DD-RSH-CAM gives a missing O atom (v_O) in SrBiO3 (C2/c, No. 15) (at (0.18, 0.03, 0.37), Wyckoff 8f) (remark: further charges may be stable) a (2+/0) thermodynamic transition level above the valence band edge of 0.61 eV, a (2+/0) thermodynamic transition level below the conduction band edge of 1.13 eV, a (0/2−) thermodynamic transition level above the valence band edge of 1.28 eV and a (0/2−) thermodynamic transition level below the conduction band edge of 0.46 eV.

r2SCAN with HSE06 band edges predicts that a Ta-on-Li antisite defect (Ta_Li) in LiNbO3-type LiTaO3 (remark: further charges may be stable) has a (4+/3+) thermodynamic transition level above the valence band edge of 4.33 eV, a (4+/3+) thermodynamic transition level below the conduction band edge of 1.06 eV, a (3+/2+) thermodynamic transition level above the valence band edge of 4.33 eV and a (3+/2+) thermodynamic transition level below the conduction band edge of 1.05 eV.